First-principles data

With r2SCAN+rVV10, we obtain for the reaction O-H* + WF6 → O-WF5* + HF (first ligand exchange) on hydroxylated α-Al2O3(0001), with 5.1 terminal OH and 5.1 bridging OH per nm² (1.37 nm² cell) a final-state W–O bond length (new bond) of 1.80 Å.